Calculated properties

We ran r2SCAN+rVV10//rev-vdW-DF2 on the reaction Rh(acac)(cod)* → Rh(CH3C(O)CHC(CH2)O)(cod)* + H* on Rh(111) precovered with 11.4 Al per nm² (1.57 nm² cell, acac: acetylacetonate, cod: 1,5-cyclooctadiene) (remark: the same calculation in rev-vdW-DF2 missed its lab check on clean surfaces' barriers; a bond is so stretched that an adsorbate may be little more than its pieces; the layer has a lower arrangement that the search missed; the surface itself rearranges; the search may have missed a lower arrangement of the layer; the slab's lower magnetic state isn't used) and found that its Ea from the adsorbed reactant is 1.33 eV. When the reaction Mo(N(CH3)2)2* → Mo(CH3NCH2)(N(CH3)2)* + H* on Mo/Si-terminated tetragonal MoSi2(110) is calculated with r2SCAN+rVV10//rev-vdW-DF2 (remark: the same calculation in rev-vdW-DF2 missed its lab check; the barrier may be too low, as DFT didn't follow the whole path), the Ea from the adsorbed reactant is 0.65 eV.